{"formula": "HfN adsorbed on Hf/N-terminated HfN(100)", "xc": "rev-vdW-DF2", "remark": "the program warned about an electronic state", "minimum adsorbate–surface Hf–N distance [Å]": 2.12, "d_min(Hf_ads-Hf_surf) [Å]": 2.98, "minimum adsorbate–surface N–Hf distance [Å]": 2.00, "d(Hf–N) in the adsorbate [Å]": 1.87}